{"compound": "CaPd4Ga6", "space_group": "#187", "method": "optB88-vdW", "remark": "doubtful: it includes the strain energy of another functional's geometry", "formation energy [eV per atom]": -0.55}
{"compound": "ordered Mg0.5Zn0.5Se0.75Te0.25", "space_group": "#8", "method": "r2SCAN+D3(BJ)", "formation energy [eV per atom]": -1.03}
{"compound": "Ta3Mo", "space_group": "#51", "method": "SCAN+rVV10", "remark": "doubtful: it includes the strain energy of another functional's geometry", "formation energy [eV per atom]": -0.10}
{"compound": "CuCoSnSe4", "space_group": "#74", "method": "DFT (LDA)", "remark": "doubtful: it includes the strain energy of another functional's geometry", "formation energy [eV per atom]": -0.30}
{"compound": "FeCoGaSi", "space_group": "F-43m", "method": "hybrid DFT (HSE06)", "remark": "doubtful: it includes the strain energy of another functional's geometry", "formation energy [eV per atom]": 0.05}
{"compound": "VCo4Al5", "space_group": "#123", "method": "DFT (r2SCAN)", "formation energy [eV per atom]": -0.48}
{"compound": "Br2ICl", "space_group": "#12", "method": "rev-vdW-DF2", "formation energy [eV per atom]": -0.38}
{"compound": "ScSbTe", "space_group": "#139", "method": "r2SCAN+D3(BJ)", "formation energy [eV per atom]": -1.00}
{"compound": "ordered MgGe0.5Si0.5N2", "space_group": "#31", "method": "DFT (PBEsol)", "formation energy [eV per atom]": -0.92}
{"compound": "NbMo3S4Se4", "space_group": "Cm", "method": "BEEF-vdW", "remark": "doubtful: it includes the strain energy of another functional's geometry", "formation energy [eV per atom]": -0.80}
{"compound": "Ti2N2S", "space_group": "#36", "method": "PET-MAD-S 1.6 (machine-learned potential)", "formation energy [eV per atom]": -1.48}
{"compound": "Ge2PtS2Te2", "space_group": "C2/m", "system": "sheet, 1 layer", "method": "r2SCAN+D3(BJ)", "formation energy [eV per atom]": -0.25}
{"compound": "Rb2LiLuCl6", "space_group": "#225", "method": "DFT (r2SCAN)", "formation energy [eV per atom]": -2.41}
{"compound": "ordered FeSi4As1.5P2.5", "space_group": "#1", "method": "PET-OMat-S (machine-learned potential)", "formation energy [eV per atom]": -0.21}
{"compound": "AgAuCu4Ga2Te8", "space_group": "#44", "method": "r2SCAN+SOC", "remark": "doubtful: it includes the strain energy of another functional's geometry", "formation energy [eV per atom]": -0.19}
{"compound": "Co6Zn2CdSi3", "space_group": "#65", "method": "DFT (PBEsol)", "remark": "doubtful: it relaxed to a cell whose proportions differ from the given one's by over 8%", "formation energy [eV per atom]": -0.37}
{"compound": "MnPt2O6", "space_group": "#162", "method": "rev-vdW-DF2", "formation energy [eV per atom]": -0.97}
{"compound": "strontium indate", "space_group": "#11", "method": "hybrid DFT (HSE06)", "formation energy [eV per atom]": -2.01}
{"compound": "Pb3Sn2Se5", "space_group": "#71", "method": "PET-MAD-S 1.6 (machine-learned potential)", "formation energy [eV per atom]": -0.58}
{"compound": "Y4N2STe2", "space_group": "#12", "method": "WC", "formation energy [eV per atom]": -1.77}
{"compound": "Ba2CaNbO6", "space_group": "#12", "method": "MACE-MPA-0 (machine-learned potential)", "formation energy [eV per atom]": -2.83}
{"compound": "TiAlBr2Cl4", "space_group": "#2", "method": "DFT (r2SCAN)", "formation energy [eV per atom]": -1.61}
{"compound": "NbV3N5", "space_group": "#8", "method": "DFT (r2SCAN)", "formation energy [eV per atom]": -1.17}
{"compound": "RbHgBr3", "space_group": "#12", "method": "DFT (r2SCAN)", "formation energy [eV per atom]": -1.25}